MACE-MPA-0 (machine-learned potential) predicts that Sc6CN2 in C2/m, no. 12 has a G_VRH of 60.40 GPa, a Hill-averaged Young's modulus of 149.0 GPa, a polycrystalline Poisson's ratio ν (Hill average) of 0.233, a longitudinal wave velocity of the polycrystalline aggregate of 7.087 km/s, a transverse elastic wave velocity in the polycrystal of 4.181 km/s and a ΘD (elastic) of 541.3 K. rVV10 predicts that C6H6GaIO2 in P-1, no. 2 has a G_VRH of 4.99 GPa, a Hill-averaged Young's modulus of 13.14 GPa and a polycrystalline Poisson's ratio ν (Hill average) of 0.318. MACE-MPA-0 (machine-learned potential) predicts that Ta8Ru3Zn in P4/mmm, no. 123 has a G_VRH of 59.61 GPa, a Hill-averaged Young's modulus of 164.6 GPa, a stiffness matrix element C11 of 301.8 GPa, a stiffness matrix element C12 of 214.7 GPa, a stiffness matrix element C13 of 198.1 GPa and a stiffness matrix element C33 of 255.4 GPa. PET-OMAD-S+D3(BJ) (machine-learned potential) predicts that KBiSTe in Cm has a G_VRH of 13.91 GPa, a Hill-averaged Young's modulus of 35.68 GPa, a maximum zone-centre vibrational frequency of the computational cell of 250.6 1/cm, an energy difference ΔE with respect to the R3m arrangement having 33% dissimilar-atom pairs of 90.67 meV/atom, a polycrystalline Poisson's ratio ν (Hill average) of 0.282 and a longitudinal wave velocity of the polycrystalline aggregate of 2.840 km/s. PET-MAD-S 1.6 (machine-learned potential) predicts that Zn2Pb2AsP2Sb in P1 has a G_VRH of 26.71 GPa, a Hill-averaged Young's modulus of 68.97 GPa, a polycrystalline Poisson's ratio ν (Hill average) of 0.291, a longitudinal wave velocity of the polycrystalline aggregate of 3.798 km/s, a transverse elastic wave velocity in the polycrystal of 2.062 km/s and a ΘD (elastic) of 229.6 K. PET-OMat-S (machine-learned potential) predicts that Ta4ReWMnCu in Pmm2, no. 25 has a G_VRH of 87.41 GPa, a Hill-averaged Young's modulus of 232.6 GPa, a polycrystalline Poisson's ratio ν (Hill average) of 0.330, a longitudinal wave velocity of the polycrystalline aggregate of 4.661 km/s, a transverse elastic wave velocity in the polycrystal of 2.345 km/s and a ΘD (elastic) of 311.8 K. PBEsol gives LiLuF4 in P2/c a G_VRH of 24.89 GPa, a Hill-averaged Young's modulus of 68.46 GPa, a ΔE relative to I41/a of 19.34 meV/atom, a polycrystalline Poisson's ratio ν (Hill average) of 0.375 and a longitudinal wave velocity of the polycrystalline aggregate of 4.445 km/s. PBEsol gives SrNiBr6 in R-3, no. 148 a G_VRH of 4.94 GPa, a Hill-averaged Young's modulus of 14.04 GPa, a stiffness matrix element C11 of 41.25 GPa, a stiffness matrix element C12 of 24.78 GPa and a stiffness matrix element C13 of 23.06 GPa. PET-OMat-S (machine-learned potential) gives YbNi2O4 in C2/m, no. 12 a G_VRH of 33.65 GPa, a Hill-averaged Young's modulus of 93.78 GPa, a maximum zone-centre vibrational frequency of the computational cell of 629.2 1/cm, a polycrystalline Poisson's ratio ν (Hill average) of 0.393, a longitudinal wave velocity of the polycrystalline aggregate of 5.243 km/s and a transverse elastic wave velocity in the polycrystal of 2.198 km/s. MACE-MPA-0 (machine-learned potential) gives LaTaN2O in P3_221, no. 154 a G_VRH of 99.47 GPa, a Hill-averaged Young's modulus of 256.3 GPa, a ΔE relative to Fmmm of -19.67 meV/atom, a polycrystalline Poisson's ratio ν (Hill average) of 0.288, a longitudinal wave velocity of the polycrystalline aggregate of 6.096 km/s and a transverse elastic wave velocity in the polycrystal of 3.325 km/s. r²SCAN predicts that TaRuFeIn in F-43m, no. 216 (constrained to the TaRuFeAl lattice) has a G_VRH of 157.3 GPa, a Hill-averaged Young's modulus of 409.6 GPa, a stiffness matrix element C11 of 523.2 GPa, a stiffness matrix element C12 of 253.8 GPa, a stiffness matrix element C44 of 174.6 GPa and a max. atomic spin moment ms of 0.000 μB. MACE-MPA-0 (machine-learned potential) predicts that Ti4GaC2Se in P-6m2, no. 187 has a G_VRH of 103.3 GPa, a Hill-averaged Young's modulus of 253.2 GPa, a stiffness matrix element C11 of 301.1 GPa, a stiffness matrix element C12 of 91.43 GPa, a stiffness matrix element C13 of 87.34 GPa and a stiffness matrix element C33 of 252.3 GPa. PET-OMAD-S (machine-learned potential) gives Pd3Al in Pm-3m, no. 221 a G_VRH of 49.33 GPa, a Hill-averaged Young's modulus of 135.3 GPa, a stiffness matrix element C11 of 206.2 GPa, a stiffness matrix element C12 of 160.9 GPa, a stiffness matrix element C44 of 82.43 GPa and a polycrystalline Poisson's ratio ν (Hill average) of 0.372. PET-OMat-S (machine-learned potential) predicts that Mg2Ge2S3Se in R-3m, no. 166 has a G_VRH of 41.18 GPa, a Hill-averaged Young's modulus of 102.0 GPa, a stiffness matrix element C11 of 113.2 GPa, a stiffness matrix element C12 of 36.77 GPa, a stiffness matrix element C13 of 43.25 GPa and a stiffness matrix element C33 of 113.3 GPa. PBEsol gives AgAu3Ga4O8 in R-3m, no. 166 a G_VRH of 57.95 GPa, a Hill-averaged Young's modulus of 156.0 GPa, a stiffness matrix element C11 of 252.6 GPa, a stiffness matrix element C12 of 98.03 GPa, a stiffness matrix element C13 of 103.8 GPa and a stiffness matrix element C33 of 452.8 GPa. PET-OMat-S (machine-learned potential) gives Nb7Ge in I4/mmm, no. 139 a G_VRH of 30.69 GPa, a Hill-averaged Young's modulus of 86.41 GPa, a stiffness matrix element C11 of 204.9 GPa, a stiffness matrix element C12 of 134.0 GPa, a stiffness matrix element C13 of 134.7 GPa and a stiffness matrix element C33 of 189.8 GPa. PET-OMAD-S (machine-learned potential) predicts that Ba2ZnMoO6 in Fm-3m, no. 225 has a G_VRH of 57.25 GPa, a Hill-averaged Young's modulus of 150.3 GPa, a stiffness matrix element C11 of 182.9 GPa, a stiffness matrix element C12 of 108.7 GPa, a stiffness matrix element C44 of 76.58 GPa and a polycrystalline Poisson's ratio ν (Hill average) of 0.312. MACE-MPA-0 (machine-learned potential) gives CaCd in Pnma a G_VRH of 12.87 GPa, a Hill-averaged Young's modulus of 33.39 GPa, a polycrystalline Poisson's ratio ν (Hill average) of 0.298, a longitudinal wave velocity of the polycrystalline aggregate of 3.256 km/s, a transverse elastic wave velocity in the polycrystal of 1.748 km/s and a ΘD (elastic) of 186.9 K. EAM (force field) predicts that Ag7Pt in C2/m has a G_VRH of 35.26 GPa, a Hill-averaged Young's modulus of 95.71 GPa, a polycrystalline Poisson's ratio ν (Hill average) of 0.357, a longitudinal wave velocity of the polycrystalline aggregate of 3.643 km/s, a transverse elastic wave velocity in the polycrystal of 1.718 km/s and a ΘD (elastic) of 226.1 K. PET-OMat-S (machine-learned potential) predicts that Cd3Zn8 in C2/m has a G_VRH of 12.32 GPa, a Hill-averaged Young's modulus of 34.25 GPa, a polycrystalline Poisson's ratio ν (Hill average) of 0.391, a longitudinal wave velocity of the polycrystalline aggregate of 3.055 km/s, a transverse elastic wave velocity in the polycrystal of 1.295 km/s and a ΘD (elastic) of 167.3 K. PET-OMat-S (machine-learned potential) predicts that Ca4NiAg3 in Pmm2, no. 25 has a G_VRH of 16.71 GPa, a Hill-averaged Young's modulus of 43.54 GPa, a polycrystalline Poisson's ratio ν (Hill average) of 0.303, a longitudinal wave velocity of the polycrystalline aggregate of 3.684 km/s, a transverse elastic wave velocity in the polycrystal of 1.960 km/s and a ΘD (elastic) of 220.4 K. PET-OMat-S (machine-learned potential) predicts that MoRh3Pt4 in I4/mmm, no. 139 has a G_VRH of 102.8 GPa, a Hill-averaged Young's modulus of 270.5 GPa, a stiffness matrix element C11 of 350.3 GPa, a stiffness matrix element C12 of 183.2 GPa, a stiffness matrix element C13 of 202.5 GPa and a stiffness matrix element C33 of 322.4 GPa. PBEsol gives Pb4CdSnS6 in P2/m, no. 10 a G_VRH of 27.47 GPa, a Hill-averaged Young's modulus of 71.87 GPa, a polycrystalline Poisson's ratio ν (Hill average) of 0.308, a longitudinal wave velocity of the polycrystalline aggregate of 3.728 km/s, a transverse elastic wave velocity in the polycrystal of 1.963 km/s and a ΘD (elastic) of 225.6 K. SevenNet-0 (machine-learned potential) gives MgY2 in I4/mmm, no. 139 (constrained to the MgLa2 lattice) (remark: doubtful: it relaxed to a cell whose proportions differ from the given one's by over 8%) a G_VRH of 6.65 GPa, a Hill-averaged Young's modulus of 18.54 GPa, a stiffness matrix element C11 of 33.21 GPa, a stiffness matrix element C12 of 26.16 GPa, a stiffness matrix element C13 of 27.07 GPa and a stiffness matrix element C33 of 36.33 GPa. r²SCAN predicts that FeCo2Al3 in I4/mmm, no. 139 has a G_VRH of 142.8 GPa, a Hill-averaged Young's modulus of 345.6 GPa, a stiffness matrix element C11 of 399.4 GPa, a stiffness matrix element C12 of 76.85 GPa, a stiffness matrix element C13 of 119.9 GPa and a stiffness matrix element C33 of 355.7 GPa. MACE-MPA-0 (machine-learned potential) gives RuH3 in Pm-3m a G_VRH of 83.94 GPa, a Hill-averaged Young's modulus of 220.7 GPa, a stiffness matrix element C11 of 438.2 GPa, a stiffness matrix element C12 of 78.24 GPa, a stiffness matrix element C44 of 47.53 GPa and a polycrystalline Poisson's ratio ν (Hill average) of 0.315. r2SCAN+D3(BJ) gives lead(IV) sulfide (PbS2) in P4_2/nmc, no. 137 (remark: doubtful: it relaxed to a cell whose proportions differ from the given one's by over 8%) a G_VRH of 11.29 GPa, a Hill-averaged Young's modulus of 30.16 GPa, a stiffness matrix element C11 of 75.31 GPa, a stiffness matrix element C12 of 18.67 GPa, a stiffness matrix element C13 of 26.91 GPa and a stiffness matrix element C33 of 25.68 GPa. MACE-MPA-0 (machine-learned potential) gives Mo5Fe in C2/m a G_VRH of 93.22 GPa, a Hill-averaged Young's modulus of 249.8 GPa, a polycrystalline Poisson's ratio ν (Hill average) of 0.340, a longitudinal wave velocity of the polycrystalline aggregate of 6.268 km/s, a transverse elastic wave velocity in the polycrystal of 3.085 km/s and a ΘD (elastic) of 416.9 K. PET-MAD-S 1.6 (machine-learned potential) predicts that WMo4Si3 in I4/mcm, no. 140 has a G_VRH of 122.8 GPa, a Hill-averaged Young's modulus of 312.2 GPa, a stiffness matrix element C11 of 440.0 GPa, a stiffness matrix element C12 of 149.0 GPa, a stiffness matrix element C13 of 118.3 GPa and a stiffness matrix element C33 of 396.7 GPa. PET-MAD-S 1.6 (machine-learned potential) predicts that TiSi4C4Sn in Cm has a G_VRH of 51.15 GPa, a Hill-averaged Young's modulus of 131.8 GPa, a polycrystalline Poisson's ratio ν (Hill average) of 0.289, a longitudinal wave velocity of the polycrystalline aggregate of 6.566 km/s, a transverse elastic wave velocity in the polycrystal of 3.577 km/s and a ΘD (elastic) of 497.9 K. SevenNet-0 (machine-learned potential) gives GaAlBAs3 in Cm, no. 8 a G_VRH of 30.57 GPa, a Hill-averaged Young's modulus of 80.63 GPa, a polycrystalline Poisson's ratio ν (Hill average) of 0.319, a HV (empirical estimate) of 4.615 GPa, a longitudinal wave velocity of the polycrystalline aggregate of 4.993 km/s and a transverse elastic wave velocity in the polycrystal of 2.575 km/s. MACE-MPA-0 (machine-learned potential) gives CsGaCdCl6 in P312, no. 149 a G_VRH of 6.28 GPa, a Hill-averaged Young's modulus of 16.49 GPa, a stiffness matrix element C11 of 32.02 GPa, a stiffness matrix element C12 of 16.37 GPa, a stiffness matrix element C13 of 7.54 GPa and a stiffness matrix element C33 of 16.96 GPa.